formula  symmetry  functional  result
LaMnC2  Amm2  r²SCAN  DOS(EF) 0.23 per eV per atom
AuSb2As  No. 166  r²SCAN  mean interband ε″ (800–2500 nm) 72
NbMoS3  No. 11  r²SCAN  450 nm reflectance 38 %; 550 nm reflectance 36 %; 633 nm reflectance 39 %; 650 nm reflectance 39 %
Zr (zirconium)  No. 166  r²SCAN  Drude plasma energy ħΩ_p 4.29 eV; root-mean-square Fermi velocity 4.03 ×10⁵ m/s; bulk resistivity × electron mean free path 11.7 ×10⁻¹⁶ Ω m²; minimum plasma frequency 3.76 eV; largest principal plasma frequency 4.54 eV; resistivity × MFP along the best axis 10.8 ×10⁻¹⁶ Ω m²